Calculated properties

Compound & Symmetry & Case & Method & Remark & Result \\
\hline
isolated system of one neutral beryllium atom and one neutral potassium atom & - & lowest-energy state found, with respect to the isolated atoms & scalar-relativistic ωB97M-V & not checked against measurements & interaction energy at a separation of 0.7 Å 102.8 eV; interaction energy at a separation of 0.8 Å 69.06 eV; interaction energy at a separation of 0.9 Å 45.97 eV; interaction energy at a separation of 1 Å 30.72 eV; interaction energy at a separation of 1.1 Å 20.94 eV; interaction energy at a separation of 1.2 Å 14.72 eV \\
free-standing (001) slab of polar orthorhombic (Pca21) ZrO$_2$ with 6 cation layers & - & polar axis: c, cell: 1x2 (53 Å²), positive face: F⁻ added, negative face: F replaces O, 3 of each per cell & r2SCAN+rVV10 & not checked against measurements; includes the effect of the field from its faces' net charge & slab excess energy over the bulk crystal and isolated HF and H$_2$O at 0 K, divided by the combined area of both faces 0.609 J/m²; relative energy (references: monoclinic P21/c bulk, free HF and free H$_2$O, 0 K) 203.8 meV per cation \\
gaseous Si(vinyl)Cl2 & - & name: dichloro(vinyl)silicon & ωB97M-V without VV10//ωB97X-D3(BJ) & - & total dipole moment 2.04 D \\
clean TiN(100) surface & - & reaction [C5H4N]* + RuCp2 → C5H5* + [C5H4N]Ru(C5H5)* (RuCp2 = bis(cyclopentadienyl)ruthenium) at a full inhibitor layer of pyridine (bound by pyridine → C5H4N* + ½ H2; 4.5 per nm²), less one molecule per cell,, cell footprint 1.78 nm² & rev-vdW-DF2//r2SCAN+rVV10 & not checked against measurements; a structure isn't fully relaxed; from a constrained structure, not a true saddle & transition-state level, with the zero of energy at the separated reactants 6.18 eV; transition-state energy relative to the adsorbed state 6.68 eV \\
the gas-phase dissociation CHBrI⁺ → CHBr + I⁺ & - & - & ωB97M-V//ωB97X-D3(BJ) & not checked against measurements; a ground state's spin is unsure & dissociation energy (T = 0 K) 4.70 eV \\
Cl substituting for Si at the (103)[010] symmetric tilt grain boundary in C11b WSi2 & - & most stable site, one solute atom per 1.00 nm² & r2SCAN & - & smallest Cl-W spacing around the Cl solute 2.48 Å; smallest Cl-Si spacing around the Cl solute 2.51 Å; q$_{Bader}$ of the Cl solute -0.77 e; V$_{Voronoi}$ of the Cl solute 14.7 Å^3 \\
antipolar Pbca phase of Hf$_{0.5}$Zr$_{0.5}$O$_2$ with 6.25% Te substitution on the cation sublattice & - & zero pressure, one Hf$_{15}$Zr$_{15}$Te$_2$O$_{64}$ SQS & HSE06 on r2SCAN+rVV10 geometries & not checked against measurements & calculated band gap (counting any defect levels) 4.4 eV \\
clean Mo(110) surface & - & reaction [O]* + MoO2Cl2 → Cl* + [O]MoO2Cl* at a full inhibitor layer of pivalic acid (bound by tBuCOOH → C5H9O* + O* + ½ H2; 2.6 per nm²), 1.54 nm² surface unit cell, gas-phase pressure of 10 Pa & transition-state theory on optB88-vdW//r2SCAN+rVV10 & not checked against measurements; from a constrained structure, not a true saddle; the top may be a constrained point on the way into the layer; with estimated vibrations & log10 of the surface reaction rate constant relative to the adsorbed state, k in s⁻¹, T = 400 °C 9.9 \\
carbon (C) & Fd$\bar{3}$m & complex of a substitutional B impurity and a substitutional B impurity, ground-state structure at each charge state q & r2SCAN & the pair may not be bound & double acceptor level (-2/-1) above E$_v$ 2.29 eV; shift per unit pressure of the (-1/-2) defect level measured from the valence band edge, E$_T$ − E$_V$ 0 meV/GPa; pressure derivative of the (-1/-2) level depth below the conduction-band minimum 5 meV/GPa \\
AlN(0001), with NH2 on three in four of the top Al atoms and NH3 on the rest & - & surface N atom (bonded to 2 H and Al, and to Al of the adsorbate; accepting an H bond from N, donating 2 H bonds to N; 0.1 Å above the adsorbate-free surface's top heavy atom) beside intact adsorbed AlMe2Cl, coverage 1.00 per nm² & r2SCAN+rVV10 & the slab has an unscreened polarization field & minimum bond distance r$_{min}$(N–H) 1.03 Å; distance from N to its farthest bonded H neighbor 1.05 Å; bonded N–Al distance 1.96 Å; N(surface)-Al(adsorbate) bond distance 2.03 Å; H···A contact length of the accepted hydrogen bond (D = N) 2.37 Å; d$_{min}$(H···N) as H-bond donor 1.87 Å \\
breaking of the Si-C bond by H2O attack on SiF$_3$-CH$_3$ (a molecular model of low-k organosilicate) in aqueous media & - & 2 additional explicit water molecules, pure water, associative mechanism & r2SCAN-D4/SMD//B3LYP-D4 & this method missed its lab check & relative Gibbs energy of the pre-reactive complex (25 °C, separated reactants as zero) 23.6 kJ/mol; activation free energy from the separated reactants to the first transition state (Si–O bond formation) at 25 °C 29.0 kJ/mol; Gibbs energy change from the separated reactants to the first intermediate (adduct) at 25 °C 23.0 kJ/mol; Gibbs free energy change from the isolated reactants to the second transition state (hydrogen transfer) at 25 °C 42.7 kJ/mol; G$_{rel}$ of intermediate 2 (adduct, 25 °C, reference: reactants at infinite separation) 35.6 kJ/mol; Gibbs energy of the third transition state relative to the separated reactants (Si-C breaks and 2 H transfers, 25 °C) 134.9 kJ/mol \\
monoclinic HfO2 & P21/c & Ti on Hf's site, charge +1, spin 1/2, about C1 symmetry, nucleus: O with 3 Hf at 2.03 to 2.15 Å, 2.73 Å from the atom with the most spin & HSE06 & - & smallest-magnitude principal value of the ¹⁷O hyperfine tensor -0.03 MHz; principal component of A(¹⁷O) with the second-largest magnitude 0.14 MHz; ¹⁷O HFC principal value A$_{ii}$ (greatest in magnitude) -20.8 MHz; A$_{iso}$^core(¹⁷O) 5.75 MHz \\
Ru(0001)-p(2×2)-O (θ = 1/4, hcp sites) & - & C atom (bonded to 2 H, N and C; C-N 1.46 Å, C-C 1.51 Å; one of 2 alike) of intact adsorbed NEt3, 0.99 nm⁻² coverage & PBEsol ΔSCF on r2SCAN+rVV10 geometries & its lab check passed, but had no case like this & C 1s core-electron binding energy (CEBE) from E$_F$ on a scale anchored to one measured line 285.36 eV \\
Ga-Zn-O in the amorphous phase (Ga:Zn at. ratio 1:2) & - & Ga atom (bonded to 4 O; 3.40 Å from the defect) at interstitial H (charge +1; as a hydroxyl; nearest metals Zn at 2.3 Å, Zn at 2.4 Å, Ga at 2.5 Å, Zn at 2.5 Å and Zn at 2.6 Å) & HSE06 on r2SCAN geometries & such values missed their lab check; a learned potential made the glass & ⁷¹Ga NMR quadrupolar coupling parameter C_Q 9.4 MHz \\
CH$_3$CH$_2$CH* on ScSi(010) (Sc/Si termination, cell with c < a < b) & - & - & rev-vdW-DF2 & this method missed its lab check & formation energy (reference species: CH$_4$(g), H$_2$(g)) 2.36 eV \\
β-Ga2O3 (C2/m) with Tl on 4.17% of the Ga sites (1.6×10²¹ cm⁻³) & - & periodic array of neutral dopants, site beside 6 O, at the undoped r2SCAN lattice, site symmetry m, no spin-orbit coupling & HSE06 on r2SCAN geometries & not checked against measurements & CB velocity ratio (doped/undoped, corrected for zone folding, at the E$_F$ expected for 1 e⁻ per dopant) 0.91; Bloch character of the unfolded conduction band at the filling level for one electron per dopant atom 74 %; Tl contribution to the conduction band at the energy reached by filling it with one electron per dopant 21 %; contribution of the replaced host atom to the conduction band before doping, at the Fermi level for one electron per dopant 2.1 % \\
the gas-phase addition VOCl3 + SiH4 → V(SiH3)(OH)Cl3 & - & - & transition-state theory with Eckart tunneling on PBE0-D3(BJ)//ωB97X-D3(BJ) & not checked against measurements; may be far slower at low pressure & base-10 logarithm of the limiting high-pressure rate constant k$_∞$ in cm³ molecule⁻¹ s⁻¹ at 100 °C -34.5; base-10 logarithm of the limiting high-pressure rate constant k$_∞$ in cm³ molecule⁻¹ s⁻¹ at 200 °C -30.2; base-10 logarithm of the limiting high-pressure rate constant k$_∞$ in cm³ molecule⁻¹ s⁻¹ at 300 °C -27.3; base-10 logarithm of the limiting high-pressure rate constant k$_∞$ in cm³ molecule⁻¹ s⁻¹ at 400 °C -25.1 \\
amorphous In-Ga-Zn oxide (In:Ga:Zn = 10:1:1) & - & O atom (bonded to 2 In and 1 Zn; 1.83 Å from the defect) at interstitial H (charge -1; as a hydroxyl; nearest metals In at 2.5 Å, In at 2.8 Å, In at 2.8 Å, Ga at 2.8 Å and Zn at 2.9 Å) & r2SCAN & such values missed their lab check; a learned potential made the glass; it may ionize in a larger cell; metals trap two of the electrons, and in HSE06 such forms are almost never as stable as charge +1; includes a lasting rearrangement of the glass & ¹⁷O quadrupole coupling constant (C_Q) -3.56 MHz; asymmetry parameter η of the electric field gradient tensor 0.85 \\
the gas-phase dissociation C2F5CH=CH2⁻ (much stretched) → CF3CFCHCH2⁻ + F & - & parent molecule: 3,3,4,4,4-pentafluoro-1-butene & ωB97M-V//ωB97X-D3(BJ) & not checked against measurements; the ion is at best metastable; a dipole-bound anion wouldn't show in this basis & dissociation energy (T = 0 K) 2.74 eV \\
pseudomorphic Nb on monolayer WS2 & - & - & PBEsol & the same calculation in r2SCAN+rVV10 missed its lab check on wetting; the program warned about an electronic state & energy released per atom on forming the first monolayer from free gas-phase atoms (positive if exothermic) 5.90 eV \\
wurtzite AlN with 16.7% In on the cation sublattice, the In atoms occupying only every other basal plane & - & fully relaxed Al$_{40}$In$_8$N$_{48}$ supercell, single-domain & PBEsol & the same calculation in r2SCAN+rVV10 missed its lab check & piezoelectric coefficient d$_{33}$ 5.5 pm/V; piezoelectric coefficient d$_{31}$ -2.5 pm/V; piezoelectric coefficient d$_{15}$ -4.1 pm/V; thin-film piezoelectric coefficient d33,f along c, substrate-clamped 3.96 pm/V \\
reaction NiCp(NO)* → Ni(cyclo[CCHCHCHCH])(NO)* + H* on Ni-terminated δ-Ni2Si(100) (axes b < a < c) & - & - & harmonic transition-state theory on optB88-vdW//rev-vdW-DF2 & the same calculation in rev-vdW-DF2 missed its lab check on barriers & decadic logarithm of the forward rate coefficient in s⁻¹ at 200 °C 2.6; decadic logarithm of the forward rate coefficient in s⁻¹ at 300 °C 4.5; decadic logarithm of the forward rate coefficient in s⁻¹ at 400 °C 5.9; common logarithm of the rate constant of the back reaction in s⁻¹ per site, at 300 °C and unit coverages 10.3; log10 of the reactive sticking coefficient at 300 °C 0.0 \\
rock salt AlN with Sc on 12.5% of the cation sites & - & stress-free, one quasi-random Al42Sc6N48 cell & r2SCAN+rVV10 & this method missed its lab check & energy relative to the wurtzite phase 228.1 meV per formula unit \\
Ta vacancy at the Si-terminated Ta$_2$Si(211) surface (CuAl$_2$ structure) & - & most stable rearrangement of the surface atoms found with 1×1 periodicity & r2SCAN & not checked against measurements; a lower form of the defect may exist; may include the magnetism of the slab's underside; uses lower magnetic states in which it wasn't relaxed; this form of the face wouldn't be stable in equilibrium & effective formation energy at 300 °C relative to the stoichiometric bulk crystal 1.43 eV \\
aqueous cleavage of the Si-O bond of Si((CH2)3NH2)(OH)2-OSiH3 (a cluster model of a low-k film or a silane's monolayer) by OH⁻ & - & associative pathway, 3 additional explicit waters, etchant concentration 1 mol/L & B3LYP-D4/C-PCM & this method missed its lab check & rise in G at 25 °C evaluated between the same two points as the ωB97M-V barrier 81.4 kJ/mol \\
elementary step CH$_3$N(CH$_2$)CH$_3$* + * → CH$_3$N(CH$_2$)CH$_2$* + H* on RuAl(100) with Al termination & - & - & harmonic transition-state theory on r2SCAN+rVV10//rev-vdW-DF2 & the same calculation in rev-vdW-DF2 missed its lab check on barriers & decadic logarithm of the forward rate coefficient in s⁻¹ at 200 °C -0.9; decadic logarithm of the forward rate coefficient in s⁻¹ at 300 °C 1.4; decadic logarithm of the forward rate coefficient in s⁻¹ at 400 °C 3.0; common logarithm of the rate constant of the back reaction in s⁻¹ per site, at 300 °C and unit coverages 3.9 \\
SiClF* decomposition to SiCl* + F* on the Si termination of C49-TiSi$_2$(021) in the a < c < b cell setting & - & - & RPBE//rev-vdW-DF2 & not checked against measurements & ΔE$_r$ (each adsorbed species calculated separately) -0.09 eV \\
amorphous Ga2O3 & - & Ga atom (bonded to 4 O at 1.84 to 1.87 Å), defect-free, quenched sample 3 & r2SCAN & such values missed their lab check; a learned potential made the glass; the sign means little, as η is near 1 & ⁷¹Ga NMR quadrupolar coupling parameter C_Q 9.6 MHz; asymmetry parameter η of the electric field gradient tensor 0.97 \\
aqueous-phase Si–H scission of Si(OH)$_2$F-H by HF & - & associative pathway, 3 additional explicit waters, etchant concentration 1 mol/L & PBE0-D3(BJ)/SMD//B3LYP-D4 & this method missed its lab check & Gibbs free energy barrier at 25 °C (largest rise from the reactants or any preceding minimum) 65.3 kJ/mol; log10 of the pseudo-first-order Eyring rate constant per bond in s⁻¹ at 25 °C and 1 mol/L etchant 1.4 \\
encounter complex for gas-phase formation of Hf(N(CH$_3$)$_2$)Cl$_3$ and SiH$_3$Cl from HfCl$_4$ and SiH$_3$N(CH$_3$)$_2$ by ligand exchange & - & singlet spin state & ωB97M-V//ωB97X-D3(BJ) & not checked against measurements & relative enthalpy at 298 K (vs. separated reactants) -80.2 kJ/mol \\
zinc blende AlN co-doped with 25% Mg and 12.5% Ta on the cation sites & - & zero pressure, one Al$_{30}$Mg$_{12}$Ta$_6$N$_{48}$ SQS & r2SCAN+rVV10 & not checked against measurements & lattice parameter a 4.505 Å \\
alpha-GeSe & Pnma & interstitial Cu & r2SCAN+rVV10 & - & r$_{min}$(Cu–Ge), charge state q = +1 2.31 Å; r$_{min}$(Cu–Ge), charge state q = -1 2.31 Å \\